r²SCAN ΔSCF on r²SCAN+rVV10 geometries run on (101) face of alpha-cristobalite SiO₂ with 2.4 O-bound trimethylsilyl groups and 2.4 OH groups per square nanometre, surface O atom (bonded to H and Si, and to Ti of the adsorbate; 3.3 Å below the adsorbate-free surface's top heavy atom) beside intact adsorbed TiBr4, adsorbed at an areal density of 0.61/nm² (remark: its lab check passed, but had no case like this; one of several forms of this termination) finished: O 1s core-level binding energy (CLBE, from the surface's pre-adsorption vacuum level, aligned to one measured peak) = 538.30 eV, O 1s relative binding energy (substrate line set to zero) = 1.03 eV, O 1s CLS in the initial-state approximation, relative to the substrate peak = 1.25 eV, screening component of the substrate-referenced oxygen 1s binding-energy shift = -0.22 eV
PBEsol ΔSCF on r²SCAN+rVV10 geometries run on hydroxylated monoclinic HfO₂ (1̄11) facet with 2.3 terminal OH and 2.3 μ-OH groups per nm², surface O atom (bonded to Hf, and to Hf of the adsorbate; accepting an H bond from O; 0.1 Å above the adsorbate-free surface's top heavy atom) beside the adsorbed product of the step O-Hf(OtBu)3* + H2O → O-Hf(OH)(OtBu)2* + tBuOH (earlier: Hf(OtBu)4 binds at O-H and loses OtBu as tBuOH), adsorbed at an areal density of 0.76/nm² (remark: its lab check passed, but had no case like this; the product may have lower forms) finished: O 1s core-level binding energy (CLBE, from the surface's pre-adsorption vacuum level, aligned to one measured peak) = 535.14 eV, O 1s relative binding energy (substrate line set to zero) = -0.21 eV